{"formula": "ScZr₅N₄", "sg": "C2/m, monoclinic", "xc": "r2SCAN", "density [g/cm³]": 6.38, "energy above competing phases [meV/atom]": 66, "cohesive energy [eV/atom]": 6.77, "states at Fermi level [per eV per atom]": 0.39}
{"formula": "Hf₄C₃", "sg": "R3̄m, rhombohedral", "xc": "PBEsol", "density [g/cm³]": 12.80, "energy above competing phases [meV/atom]": 42, "states at Fermi level [per eV per atom]": 0.30}
{"formula": "T′-phase lanthanum cuprate", "xc": "r²SCAN+rVV10", "density [g/cm³]": 6.77, "energy above competing phases [meV/atom]": -5, "cohesive energy [eV/atom]": 6.35, "measured": "La2CuO4 (Cmce): density 7.03 g/cm³ (single crystal, annealed in N2)"}
{"formula": "ZrNiZn₅", "sg": "P4/mmm, tetragonal", "xc": "r2SCAN", "density [g/cm³]": 7.28, "energy above competing phases [meV/atom]": 40, "cohesive energy [eV/atom]": 2.77, "states at Fermi level [per eV per atom]": 0.37}
{"formula": "Fe₄Al₃Si", "sg": "R3̄m, rhombohedral", "case": "non-spin-polarized", "xc": "r2SCAN", "density [g/cm³]": 6.23, "cohesive energy [eV/atom]": 4.42, "states at Fermi level [per eV per atom]": 1.149}
{"formula": "SrCdSbH", "sg": "P3m1, trigonal", "xc": "r²SCAN+rVV10", "density [g/cm³]": 5.68, "energy above competing phases [meV/atom]": -9, "cohesive energy [eV/atom]": 2.77}
{"formula": "Nb₃Cr₃N", "sg": "Fd3̄m, cubic", "xc": "r²SCAN+rVV10", "density [g/cm³]": 7.98, "energy above competing phases [meV/atom]": 100, "cohesive energy [eV/atom]": 5.57, "states at Fermi level [per eV per atom]": 0.69}
{"formula": "In₂IrO₆", "sg": "P321, trigonal", "xc": "r2SCAN", "density [g/cm³]": 7.80, "energy above competing phases [meV/atom]": 28, "cohesive energy [eV/atom]": 4.54}
{"formula": "FeSn₄", "sg": "P4/mmm, tetragonal", "case": "non-spin-polarized", "xc": "r2SCAN", "density [g/cm³]": 7.78, "cohesive energy [eV/atom]": 3.32, "states at Fermi level [per eV per atom]": 0.439}
{"formula": "Li2MnN2", "sg": "Ibam", "xc": "r2SCAN", "density [g/cm³]": 3.21, "energy above competing phases [meV/atom]": -7}
{"formula": "In5Te", "sg": "Cm", "xc": "r²SCAN+rVV10", "density [g/cm³]": 6.88, "energy above competing phases [meV/atom]": 65, "cohesive energy [eV/atom]": 2.70, "states at Fermi level [per eV per atom]": 0.40}
{"formula": "PbNi7Al16O32", "sg": "Cm", "xc": "r²SCAN+U", "density [g/cm³]": 4.76, "energy above competing phases [meV/atom]": 98}
{"formula": "SmCoGa₂", "sg": "Cmmm, orthorhombic", "xc": "r2SCAN", "density [g/cm³]": 7.80, "energy above competing phases [meV/atom]": 67, "states at Fermi level [per eV per atom]": 0.53}
{"formula": "TaCu2", "sg": "P63/mmc", "xc": "r2SCAN", "density [g/cm³]": 12.65, "energy above competing phases [meV/atom]": 75, "cohesive energy [eV/atom]": 5.18, "states at Fermi level [per eV per atom]": 0.60}
{"formula": "LaYIn6", "sg": "P4/mmm", "xc": "r2SCAN", "density [g/cm³]": 7.37, "energy above competing phases [meV/atom]": 3, "cohesive energy [eV/atom]": 3.37, "states at Fermi level [per eV per atom]": 0.51}
{"formula": "Sc₃AsTe₂", "sg": "R3̄m, rhombohedral", "xc": "PBEsol", "density [g/cm³]": 5.64, "energy above competing phases [meV/atom]": 3, "states at Fermi level [per eV per atom]": 0.74}